Calculated properties

| formula | symmetry | theory | result |
|---|---|---|---|
| Ruddlesden-Popper Ca₂LaMn₂O₇ | I4/mmm, no. 139 | r2SCAN+U | number of 5d electrons per lanthanum atom in filled states 1.1; mean energy of the filled lanthanum 5d states measured from the Fermi level -4.56 eV; number of 4f electrons per lanthanum atom in filled states 0.2; mean energy of the filled lanthanum 4f states measured from the Fermi level -3.53 eV; number of 3d electrons per manganese atom in filled states 4.9; mean energy of the filled manganese 3d states measured from the Fermi level -4.93 eV |
| Y₄SbSe₃ | I4/mmm, no. 139 | r2SCAN+rVV10 | number of 4d electrons per yttrium atom in filled states 2.1; number of 5s electrons per antimony atom in filled states 1.4; mean energy of the filled antimony 5s states measured from the Fermi level -10.42 eV; number of 5p electrons per antimony atom in filled states 3.9; mean energy of the filled antimony 5p states measured from the Fermi level -3.37 eV; number of 4p electrons per selenium atom in filled states 4.6 |
| Cs₂Li₂PuS₄ | C2/m, no. 12 | r2SCAN+rVV10 | number of 5p electrons per cesium atom in filled states 5.9; centroid of the occupied Cs 5p PDOS (E_VBM = 0) -8.16 eV; number of 6d electrons per plutonium atom in filled states 2.4; number of 5f electrons per plutonium atom in filled states 5.0; centroid of the occupied Pu 5f PDOS (E_VBM = 0) -1.20 eV; number of 3p electrons per sulfur atom in filled states 4.9 |
| EuReH₉ | Cmcm, no. 63 | r2SCAN meta-GGA | number of 5d electrons per europium atom in filled states 1.2; centroid of the occupied Eu 5d PDOS (E_VBM = 0) -5.55 eV; number of 4f electrons per europium atom in filled states 7.0; centroid of the occupied Eu 4f PDOS (E_VBM = 0) -0.15 eV; number of 5d electrons per rhenium atom in filled states 6.0; centroid of the occupied Re 5d PDOS (E_VBM = 0) -5.24 eV |
| BaLaPd₂Zn₂ | P-3m1, no. 164 | r2SCAN meta-GGA | number of 5p electrons per barium atom in filled states 6.0; mean energy of the filled barium 5p states measured from the Fermi level -13.98 eV; number of 5d electrons per lanthanum atom in filled states 2.4; mean energy of the filled lanthanum 5d states measured from the Fermi level -2.43 eV; number of 4f electrons per lanthanum atom in filled states 0.2; mean energy of the filled lanthanum 4f states measured from the Fermi level -2.01 eV |
| MgCrPt₆ | P4/mmm, no. 123 | r2SCAN meta-GGA | number of 3d electrons per chromium atom in filled states 4.9; mean energy of the filled chromium 3d states measured from the Fermi level -2.10 eV; number of 5d electrons per platinum atom in filled states 9.0; mean energy of the filled platinum 5d states measured from the Fermi level -3.51 eV |
| Hf₆AlSn | P4/mmm, no. 123 | r2SCAN meta-GGA | number of 5d electrons per hafnium atom in filled states 3.1; mean energy of the filled hafnium 5d states measured from the Fermi level -1.76 eV; number of 3p electrons per aluminum atom in filled states 2.4; mean energy of the filled aluminum 3p states measured from the Fermi level -2.65 eV; number of 5s electrons per tin atom in filled states 1.2; mean energy of the filled tin 5s states measured from the Fermi level -8.52 eV |
| BaLaPt2Zn2 | P-3m1 | r2SCAN meta-GGA | number of 5p electrons per barium atom in filled states 6.0; mean energy of the filled barium 5p states measured from the Fermi level -13.89 eV; number of 5d electrons per lanthanum atom in filled states 2.4; mean energy of the filled lanthanum 5d states measured from the Fermi level -2.87 eV; number of 4f electrons per lanthanum atom in filled states 0.2; mean energy of the filled lanthanum 4f states measured from the Fermi level -2.25 eV |
| CsCe₂US₈ | P-1, no. 2 | r2SCAN+rVV10 | number of 5f electrons per uranium atom in filled states 2.8; centroid of the occupied U 5f PDOS (E_VBM = 0) -0.93 eV; number of 3p electrons per sulfur atom in filled states 4.4; centroid of the occupied S 3p PDOS (E_VBM = 0) -2.20 eV |
| AgAuSn₂ | P2₁/m, no. 11 | r2SCAN meta-GGA | number of 4d electrons per silver atom in filled states 9.8; mean energy of the filled silver 4d states measured from the Fermi level -5.17 eV; number of 5d electrons per gold atom in filled states 9.6; mean energy of the filled gold 5d states measured from the Fermi level -5.19 eV; number of 5s electrons per tin atom in filled states 1.7; mean energy of the filled tin 5s states measured from the Fermi level -7.00 eV |
| (NH4)2NaFeF6 | Fm-3m | r2SCAN+U | number of 2p electrons per fluorine atom in filled states 5.7; centroid of the occupied F 2p PDOS (E_VBM = 0) -1.92 eV |
| CsK₂MoS₄ | Fmm2, no. 42 | r2SCAN+rVV10 | number of 5p electrons per cesium atom in filled states 6.0; centroid of the occupied Cs 5p PDOS (E_VBM = 0) -9.22 eV; number of 3p electrons per potassium atom in filled states 6.0; centroid of the occupied K 3p PDOS (E_VBM = 0) -14.72 eV; number of 4d electrons per molybdenum atom in filled states 4.9; number of 3p electrons per sulfur atom in filled states 4.8 |